{"formula": "CsCl-type CoSi", "sg": "Pm-3m", "case": "(1 1 0) facet, 9.7 Å thick film", "xc": "PET-OMat-S (machine-learned potential)", "specific surface energy [J/m^2]": 0.81}
{"formula": "TiGeSi", "sg": "F222", "case": "(1 1 0) facet, 8.4 Å thick film", "xc": "PBEsol", "average nearest-neighbor distance [angstrom]": 2.528, "film thickness (nucleus to nucleus) [angstrom]": 7.487, "minimum atomic pair distance r_min [angstrom]": 2.484}
{"formula": "GeSn2N4", "sg": "I-42d", "xc": "LDA", "calculated E_gap [eV]": 0.97}
{"formula": "rock-salt NiO", "case": "(1 1 0) facet, 4.3 Å thick film", "xc": "rev-vdW-DF2", "remark": "doubtful: it includes the strain energy of another functional's geometry", "specific surface energy [J/m^2]": 1.01}